compound & symmetry & functional & ρ [g cm⁻³] & ΔE vs. competing phases [meV atom⁻¹] & cohesion energy [eV/atom] \\
\hline
orthorhombic K$_2$SiP$_2$ & Ibam & r²SCAN+rVV10 & 2.10 & -104 & 3.36 \\